How well do first-principles methods describe NaTbO2 (I41/amd)?

Lattice constant c: calculated: GGA-PBEsol 10.27 Å | measured: 10.374 Å (α-LiFeO2 type)
Lattice constant a: calculated: GGA-PBEsol 4.609 Å | measured: 4.631 Å (α-LiFeO2 type)